Computed values

orthorhombic MgCdS<sub>2</sub>(210) (Pna2<sub>1</sub>)
functional: r²SCAN+rVV10
surface energy: 0.64 J/m²

tetragonal LiMg<sub>2</sub>InO<sub>4</sub> (I4/mmm)
functional: r²SCAN+rVV10
magnetic moment: 0.00 μB per atom

tetragonal ZnAl<sub>2</sub>GeN<sub>4</sub> (I-42m)
functional: DFT-HSE06
computed least direct gap: 4.23 eV

monoclinic Cu<sub>4</sub>CdZnGe<sub>2</sub>O<sub>8</sub> (P2/c)
functional: HSEsol
magnetic moment: 0.00 μB per atom

tetragonal NaCaPd<sub>8</sub>Al<sub>2</sub>(203) (P4/nmm)
functional: DFT-r2SCAN
work function: 4.06 eV

Ir2ZnSi (Fm-3m)
functional: DFT-r2SCAN
density: 15.15 g/cm³
energy above competing phases: 103 meV/atom
cohesive energy: 5.53 eV/atom
states at Fermi level: 0.31 per eV per atom

YZrPt2 (Amm2)
functional: DFT-r2SCAN
bulk modulus: 140 GPa

monoclinic NiPt<sub>6</sub>Zn<sub>2</sub> (C2/m)
functional: DFT-r2SCAN
largest atomic moment: 1.14 μB
magnetisation: 0.00 T
size of the spin polarisation at Fermi level: 0.00 %
lead of parallel spins over the best other order: -10 meV per magnetic atom

cubic CeOs<sub>2</sub>(311) (Fd-3m)
functional: DFT-r2SCAN
surface energy: 2.07 J/m²

cubic TiRuTe(100) (F-43m)
functional: DFT-r2SCAN
surface energy: 1.60 J/m²

orthorhombic BaLa<sub>3</sub>Ga<sub>4</sub>(001) (Pmmm), differently terminated
functional: r²SCAN+rVV10
surface energy: 0.60 J/m²

orthorhombic MgBe<sub>3</sub>Te<sub>4</sub> (Pmn2<sub>1</sub>)
functional: r²SCAN+rVV10
formation energy: -0.56 eV per atom

hexagonal ScGaO<sub>3</sub>(11-20) (P6<sub>3</sub>cm)
functional: DFT-r2SCAN
ionization energy: 6.68 eV

rhombohedral W<sub>3</sub>TeSe<sub>5</sub> (R3m), elements: metals
functional: r²SCAN+rVV10
energy of the cheapest swap of two unlike atoms: 7.41 eV

orthorhombic barium ferrate (BaFeO<sub>4</sub>) (Pnma)
functional: r²SCAN+rVV10
density: 4.80 g/cm³
energy above competing phases: 9 meV/atom
cohesive energy: 5.04 eV/atom

tetragonal WReAl<sub>2</sub>Ge<sub>2</sub> (P4mm)
functional: DFT (LDA)
magnetic moment: 0.00 μB per atom

cubic Ni<sub>9</sub>Si<sub>16</sub> (Fm-3m)
functional: DFT-r2SCAN
formation energy: -0.30 eV per atom

rhombohedral bismuth monoselenide (BiSe) (R3m)
functional: DFT (LDA)
formation energy: -0.26 eV per atom
expt.: BiSe (P-3m1): formation enthalpy = -48.1 kJ/mol (298.15 K, direct synthesis calorimetry)

La2O2(O2) (P-1)
functional: DFT-r2SCAN
volume: 18.2 Å³ per atom

trigonal K<sub>3</sub>MoO<sub>5</sub> (P3m1)
functional: r²SCAN+U
magnetic moment: 0.00 μB per atom

orthorhombic YAsS<sub>3</sub> (Cmc2<sub>1</sub>)
functional: DFT-HSE06
computed least direct gap: 2.02 eV
computed band gap with spin-orbit coupling: 1.68 eV

cubic Ba<sub>4</sub>Fe<sub>6</sub>O<sub>12</sub>(SeO<sub>4</sub>) (I-43m)
functional: r²SCAN+rVV10
bulk modulus: 68 GPa

Hf4Nb4TlSi8Sb4Te4 (Cmmm)
functional: DFT-r2SCAN
volume: 21.6 Å³ per atom

orthorhombic NiTiF<sub>8</sub>(010) (Pnma)
functional: r²SCAN+rVV10
semilocal electron affinity: 9.22 eV
semilocal ionisation energy: 10.80 eV